Rb3ScNp2S6 (space group C2/m) | r2SCAN+rVV10 | size of the spin moment per neptunium atom with spin-orbit interaction included: 3.47 Bohr magnetons | net spin moment μS from a spin-orbit calculation: 7.73 μB per formula unit
FeCo (space group Cmmm, no. 65) | r2SCAN meta-GGA | reflectance at 450 nm: 50 % | reflectance at 550 nm: 52 % | reflectance at 633 nm: 52 % | reflectance at 650 nm: 53 %
Y3C5 (space group P4/mmm, no. 123) | r2SCAN meta-GGA | ε2^inter(0.5 eV): 8.1 | ε2^inter(0.75 eV): 13 | ε2^inter(1 eV): 14 | ε2^inter(1.25 eV): 13 | ε2^inter(1.5 eV): 13 | ε2^inter(2 eV): 8.1
In2Bi (space group Cmcm, no. 63) | r2SCAN+rVV10 | principal component of the electric field gradient at the bismuth site: -22.7 ×10²¹ V/m² | η of the EFG at Bi: 0.10 | Bi NQCC (absolute value): 232 MHz | highest ν_NQR(Bi): 38.6 MHz
Na2PbVCl6 (space group R3, no. 146) | HSE06 hybrid DFT | theoretical bandgap: 3.5 eV
Ga4TiO8 (space group C2/m, no. 12) | r2SCAN meta-GGA | valence-band separation Ev1 − Ev2: 0.10 eV
La6Bi5Se (space group C2/m) | r2SCAN+rVV10 | electronic density of states at the Fermi level N(EF): 0.24 per eV per atom
ordered Mg0.5Zn0.5Al2 (space group Cmc21, no. 36) | r2SCAN meta-GGA | G-modulus: 29.8 GPa | tensile modulus: 79.2 GPa | Poisson's ratio (μ): 0.33 | density ρ: 3.29 g/cm^3 | K: 77.1 GPa | A^U: 0.28
AcGeF7 (space group P21/m, no. 11) | r2SCAN meta-GGA | 4p orbital population per Ge atom (occupied states): 0.7 | germanium 4p band centre (filled states only, valence band top at zero): -3.79 eV | 2p orbital population per F atom (occupied states): 5.6 | fluorine 2p band centre (filled states only, valence band top at zero): -1.44 eV
Zr6CO (space group R32, no. 155) | r2SCAN meta-GGA | ε2^inter(0.5 eV): 56 | ε2^inter(0.75 eV): 46 | ε2^inter(1 eV): 33 | ε2^inter(1.25 eV): 29 | ε2^inter(1.5 eV): 25 | ε2^inter(2 eV): 20
Zr2Zn3In3 (space group Pmmm, no. 47) | r2SCAN meta-GGA | C11: 171 GPa | C12: 57.6 GPa | C13: 58.1 GPa | C22: 176 GPa | C23: 63.5 GPa | C33: 179 GPa
Y5Ru4Pd (space group P4/mmm, no. 123) | r2SCAN meta-GGA | Y–Ru nearest-neighbor distance: 2.89 angstrom | Y–Pd nearest-neighbor distance: 3.01 angstrom